Computed values

β-Si$_{3}$N$_{4}$(0001) with mixed NH$_{2}$ (6.0 per nm²) and NH (6.0 per nm²) termination, reaction N-Hf(NEtMe)3* + NH3 + NH3 → N-Hf(NH2)(NEtMe)2* + HNEtMe + NH3 (co-reactant's ligand exchange; following N-H* + Hf(NEtMe)4 → N-Hf(NEtMe)3* + HNEtMe; the grafted Hf is bonded to one NH and one NH2 of the surface), surface supercell of 1.50 nm² by r²SCAN+rVV10 → bond distance of the new Hf-N bond in the product state 2.03 Å